Computed values

With SevenNet-0 (machine-learned potential), we obtain for orthorhombic Sn$_2$GeSi (Pmm2) (remark: doubtful: it relaxed to a cell whose proportions differ from the given one's by over 8%) a Voigt–Reuss–Hill shear modulus of 13.20 GPa and an E$_{VRH}$ of 36.25 GPa.